Calculated properties

## initially bare amorphous HfO₂, then with 0.8 HF per nm² added, recoil ejection of HfF from the surface, kick along the outward normal to the group HfF as a whole, which has 5 Hf-O bonds to the surface and whose Hf lies 2.00 Å below the highest atom, 1.19 nm² cell at 0 K, one trajectory after a recoil of 27.29 eV, the departing fragment being the kicked atoms with any ligands that hung on them, less any that have broken away
r²SCAN molecular dynamics results
remark: a learned potential made the glass
largest surface-ward force on the departing fragment: 8.26 eV/Å
rise of the departing fragment at the peak restoring force: 1.88 Å